Formula & Symmetry & System & Functional & Remark & Result \\
\hline
Bi$_4$S$_3$ & C2/m, #12 & - & N12 & - & density of states within about 0.4 eV of the Fermi energy 0.219 states/eV per atom \\
FeCo3Ni3 & P63/m & - & PBEsol & - & average volume per atom 10.5 Å³/atom \\
YFeC & P42/mmc & neutral Y vacancy, 24-atom cell, from the pure elements & TM & doubtful: it includes the strain energy of another functional's geometry & E$_{form}$ 6.40 eV \\
LaIrSn$_3$ (100) surface & I4mm, #107 & t$_{film}$ = 11.9 Å & r2SCAN+SOC & - & specific surface energy 0.80 J/m^2 \\